Simulation summary

triclinic magnesium pyrovanadate, point defect F(O), 2i position, fractional coordinates 0.13, 0.46, 0.79
functional: r²SCAN with HSE06 band edges
zero-phonon line (ZPL) for hole capture at q = 0: 2.78 eV
E_rel (h⁺ capture at q = 0): 1.02 eV
mean phonon energy ħω for hole capture at q = 0: 77 meV
lower-bound Huang-Rhys factor for capture of a hole by the defect with charge 0: 13.2
crossing-point barrier for nonradiative multiphonon hole capture by the center in charge state 0: 0.76 eV
luminescence peak if a centre of charge 0 captures a hole radiatively: 1.76 eV

orthorhombic Al1 Ga1 N2 (Pmc21, No. 26), point defect V(Ga)
functional: r²SCAN with HSE06 band edges
zero-phonon line for electron capture in charge state -2: 1.32 eV
relaxation energy E_rel (electron capture, initial charge -2): 0.53 eV
mean phonon energy ħω for electron capture at q = -2: 73 meV
lower bound on the Huang–Rhys factor S for electron capture in charge state -2: 7.2
configuration-coordinate crossing-point barrier for electron capture by the -2 charge state: 0.29 eV
luminescence band maximum for radiative capture of an electron by the defect with charge -2: 0.79 eV

rhombohedral Ga3 O7 P1 (R3m, No. 160), point defect F(O), site multiplicity 9, Wyckoff letter b, coordinates 0.21, 0.79, 0.77
functional: r²SCAN with HSE06 band edges
zero-phonon line (ZPL) for hole capture at q = 0: 4.86 eV
E_rel (h⁺ capture at q = 0): 1.81 eV
mean phonon energy ħω for hole capture at q = 0: 57 meV
lower-bound Huang-Rhys factor for capture of a hole by the defect with charge 0: 31.9
crossing-point barrier for nonradiative multiphonon hole capture by the center in charge state 0: 1.28 eV
luminescence peak if a centre of charge 0 captures a hole radiatively: 3.04 eV

Dy2O3 (Ia-3), N on O's site
functional: r²SCAN with HSE06 band edges
zero-phonon line for electron capture in charge state 0: 3.08 eV
relaxation energy E_rel (electron capture, initial charge 0): 1.08 eV
mean phonon energy ħω for electron capture at q = 0: 47 meV
lower bound on the Huang–Rhys factor S for electron capture in charge state 0: 23.1
configuration-coordinate crossing-point barrier for electron capture by the 0 charge state: 0.92 eV
luminescence band maximum for radiative capture of an electron by the defect with charge 0: 2.00 eV

monoclinic As1 Cd2 P3 Sn2 (C2, No. 5), point defect O(P), site multiplicity 2, Wyckoff letter b, coordinates 0, 0.75, 0.5
functional: r²SCAN+rVV10 with HSE06 band edges
remark: further charges may be stable
zero-phonon line (ZPL) for hole capture at q = -1: 0.67 eV
E_rel (h⁺ capture at q = -1): 0.26 eV
mean phonon energy ħω for hole capture at q = -1: 20 meV
crossing-point barrier for nonradiative multiphonon hole capture by the center in charge state -1: 0.16 eV
luminescence peak if a centre of charge -1 captures a hole radiatively: 0.41 eV
free-to-bound emission linewidth at room temperature (hole capture in charge state -1): 0.28 eV

monoclinic Ga1 O5 Sr1 Ta1 (C2/c, No. 15), point defect Ga(Sr)
functional: r²SCAN with HSE06 band edges
zero-phonon line (ZPL) for hole capture at q = -1: 3.24 eV
E_rel (h⁺ capture at q = -1): 1.74 eV
mean phonon energy ħω for hole capture at q = -1: 34 meV
lower-bound Huang-Rhys factor for capture of a hole by the defect with charge -1: 50.6
crossing-point barrier for nonradiative multiphonon hole capture by the center in charge state -1: 0.32 eV
luminescence peak if a centre of charge -1 captures a hole radiatively: 1.50 eV

wurtzite ZnO (P63mc), interstitial Mn
functional: hybrid DFT (HSE06)
zero-phonon line for electron capture in charge state +3: 2.35 eV
relaxation energy E_rel (electron capture, initial charge +3): 1.39 eV
mean phonon energy ħω for electron capture at q = +3: 63 meV
lower bound on the Huang–Rhys factor S for electron capture in charge state +3: 22.0
configuration-coordinate crossing-point barrier for electron capture by the +3 charge state: 0.17 eV
full width at half maximum of the emission band at room temperature for electron capture at charge +3: 0.76 eV

2H-barium nickel trioxide, point defect V(O)
functional: r²SCAN with HSE06 band edges
zero-phonon line (ZPL) for hole capture at q = 0: 1.80 eV
E_rel (h⁺ capture at q = 0): 0.60 eV
mean phonon energy ħω for hole capture at q = 0: 52 meV
lower-bound Huang-Rhys factor for capture of a hole by the defect with charge 0: 11.6
crossing-point barrier for nonradiative multiphonon hole capture by the center in charge state 0: 0.60 eV
luminescence peak if a centre of charge 0 captures a hole radiatively: 1.20 eV